Q: What does PBEsol give for a lithium dopant on a gold site (Li_Au) (site 2 of 3) in La2Au4AgGa3 [C222] (sublattice concentration 1/12)?
A: The substitution energy E_sub is 0.29 eV.

Task: estimate the r2SCAN+D3(BJ)-ATM result for ordered Ge2.5Si1.5C3 [P1].
Answer: electronic DOS in a window of about ±0.4 eV centered on the Fermi energy 0.102 states/eV per atom

Task: estimate the r2SCAN result for a neutral tellurium monovacancy (V_Te) in a sheet of HfZrS2Te2 (36-atom supercell) (remark: doubtful).
Answer: E_vac − E_F 4.83 eV

Task: estimate the PBEsol result for ZnGa2Se4 [Fd-3m].
Answer: theoretical bandgap 0.34 eV
Experimentally, ZnGa2Se4 (phase not stated) has a band gap of 2.2 eV (298 K, approximate value).

Q: What does vdW-DF3-opt1 give for SnPbGeBr6 [P312]?
A: The directionally averaged hole effective mass (harmonic mean) is 0.803 m_e and the ΔH_mix relative to Pb2GeBr6 (P-31m) and Sn2GeBr6 (P-31m) is 0.153 meV per atom.

Q: What does optPBE-vdW give for neutral interstitial nitrogen (N_i) in ZrWN [P4/nmm] (24-atom supercell)?
A: The electronic DOS in a window of about ±0.4 eV centered on the Fermi energy is 0.704 states/eV per atom.

Q: What does r2SCAN give for PdTe [R-3m]?
A: The electronic DOS in a window of about ±0.4 eV centered on the Fermi energy is 0.491 states/eV per atom.

Task: estimate the r2SCAN result for the (11-20) surface of HgZn2S2Se [P3m1] (t_film = 7.9 Å).
Answer: γ_surf 0.33 J m⁻²

Task: estimate the SevenNet-l3i5 (machine-learned potential) result for In8SiGe3O4 [C2].
Answer: V/N 23.4 Å^3/atom

Q: What does HSE06 give for a (010)-cut slab of WPt3Ni (film thickness ~14 Å, plane indexed on the ordered lattice, Ir replacing the outermost Pt atoms)?
A: The E_vac − E_F is 5.03 eV.

Task: estimate the HISS result for WSnS2Se2 [P-6m2].
Answer: electronic DOS in a window of about ±0.4 eV centered on the Fermi energy 0.182 states/eV per atom

Task: estimate the r2SCAN result for ordered In1.5Al0.5O3 [P-6m2].
Answer: heat of formation -2.11 eV per atom